Si dangling bond (backed by three C) with added O near the interface of nitrided SiO2 on the polar faces of 4H-SiC, d = 0.7 Å into 4H-SiC, interface 1, 4H-SiC (0001) (Si face)/nitrided SiO2 / r²SCAN (remark: one site in one model; one charge is only metastable; a lower structure may be missing; the passivant also bonds to other atoms; a nearby site is lower; a lower state of another sort isn't counted; the same calculation in HSE06 missed its lab check) / Et − Ev (+1/0), 4H-SiC: -0.69 eV / Et − Ev (+1/-1), 4H-SiC: -0.67 eV